Computed values

When ordered Hg0.375Zn0.625SnP2 (C2, no. 5) is calculated with DD-r2SCANH with spin-orbit coupling, the calculated VBM–CBM gap is 1.20 eV.

We ran r2SCAN on Ta4Nb4NiBeSi2 (P4, no. 75) and found that its average volume per atom is 15.7 Å³/atom.